V2WMn2 in R-3m | PBEsol | C33: 402.1 GPa | C44: 128.0 GPa | isotropic Poisson ratio (VRH): 0.310 | polycrystalline P-wave velocity: 6.268 km/s | transverse wave speed cT in a polycrystalline solid: 3.291 km/s | elastic Debye temperature θD: 473.9 K
Lu3Zn4Si2 in P-62m | PBEsol | C33: 176.4 GPa | C44: 94.41 GPa | isotropic Poisson ratio (VRH): 0.208 | polycrystalline P-wave velocity: 4.624 km/s | transverse wave speed cT in a polycrystalline solid: 2.807 km/s | elastic Debye temperature θD: 357.4 K
SrHfTeO6 in P312, on the lattice of SrPtTeO6 | N12 | C33: 115.9 GPa | C44: 41.57 GPa | isotropic Poisson ratio (VRH): 0.323 | polycrystalline P-wave velocity: 5.194 km/s | transverse wave speed cT in a polycrystalline solid: 2.657 km/s | elastic Debye temperature θD: 367.1 K
trigonal W2Ir3Ru3 in P-3m1, #164 | HSE06 | C33: 777.4 GPa | C44: 208.2 GPa | isotropic Poisson ratio (VRH): 0.243 | polycrystalline P-wave velocity: 6.144 km/s | transverse wave speed cT in a polycrystalline solid: 3.581 km/s | elastic Debye temperature θD: 490.5 K
tetragonal Pt6CdAl in P4/mmm, #123 | PBEsol | C33: 307.2 GPa | C44: 104.0 GPa | isotropic Poisson ratio (VRH): 0.354 | polycrystalline P-wave velocity: 4.353 km/s | transverse wave speed cT in a polycrystalline solid: 2.070 km/s | elastic Debye temperature θD: 280.2 K
rhombohedral LiSc4Ir2 in R-3m, #166 | HSE06 | C33: 123.1 GPa | C44: 32.45 GPa | isotropic Poisson ratio (VRH): 0.432 | polycrystalline P-wave velocity: 4.164 km/s | transverse wave speed cT in a polycrystalline solid: 1.444 km/s | elastic Debye temperature θD: 182.9 K
Li2RaSiSe4 in I-42m, on the lattice of Li2RaGeSe4 | PBEsol | C33: 45.14 GPa | C44: 16.11 GPa | isotropic Poisson ratio (VRH): 0.281 | polycrystalline P-wave velocity: 3.468 km/s | transverse wave speed cT in a polycrystalline solid: 1.913 km/s | elastic Debye temperature θD: 214.4 K
rhombohedral Rb3K2LiAs2 in R-3m, #166, constrained to the Rb3K2LiSb2 lattice | r2SCAN | C33: 15.24 GPa | C44: 3.26 GPa | isotropic Poisson ratio (VRH): 0.234 | polycrystalline P-wave velocity: 2.332 km/s | transverse wave speed cT in a polycrystalline solid: 1.374 km/s | elastic Debye temperature θD: 132.8 K
tetragonal Lu5Ru4In in P4/mmm, #123, constrained to the Sc5Ru4In lattice | PBEsol | C33: 223.8 GPa | C44: 77.37 GPa | isotropic Poisson ratio (VRH): 0.333 | polycrystalline P-wave velocity: 4.485 km/s | transverse wave speed cT in a polycrystalline solid: 2.247 km/s | elastic Debye temperature θD: 291.4 K
rhombohedral Sc4AuCu2Ga in R-3m, #166 | PBEsol | C33: 180.8 GPa | C44: 38.81 GPa | isotropic Poisson ratio (VRH): 0.314 | polycrystalline P-wave velocity: 4.826 km/s | transverse wave speed cT in a polycrystalline solid: 2.512 km/s | elastic Debye temperature θD: 321.7 K
tetragonal Hf5CoZn4 in P4/mmm, #123 | PBEsol | C33: 157.4 GPa | C44: 25.93 GPa | isotropic Poisson ratio (VRH): 0.385 | polycrystalline P-wave velocity: 3.875 km/s | transverse wave speed cT in a polycrystalline solid: 1.674 km/s | elastic Debye temperature θD: 219.8 K
tetragonal LaRuFeSi2 in I-4m2, #119 | r2SCAN | C33: 144.3 GPa | C44: 77.80 GPa | isotropic Poisson ratio (VRH): 0.237 | polycrystalline P-wave velocity: 5.674 km/s | transverse wave speed cT in a polycrystalline solid: 3.331 km/s | elastic Debye temperature θD: 426.6 K
Mg2GeO4 in I-42d | PBEsol | C33: 100.3 GPa | C44: 58.85 GPa
trigonal LuAlSi2 in P-3m1, #164 | r2SCAN | C33: 123.6 GPa | C44: 53.23 GPa | isotropic Poisson ratio (VRH): 0.294 | polycrystalline P-wave velocity: 5.006 km/s | transverse wave speed cT in a polycrystalline solid: 2.705 km/s | elastic Debye temperature θD: 338.8 K
tetragonal La2Ir3PdSi4 in P-4m2, #115 | PBEsol | C33: 248.5 GPa | C44: 75.24 GPa | isotropic Poisson ratio (VRH): 0.364 | polycrystalline P-wave velocity: 4.791 km/s | transverse wave speed cT in a polycrystalline solid: 2.213 km/s | elastic Debye temperature θD: 286.0 K
Pb4GeTe5 in R-3m | r2SCAN | C33: 68.44 GPa | C44: 44.43 GPa | isotropic Poisson ratio (VRH): 0.230 | polycrystalline P-wave velocity: 3.263 km/s | transverse wave speed cT in a polycrystalline solid: 1.933 km/s | elastic Debye temperature θD: 198.3 K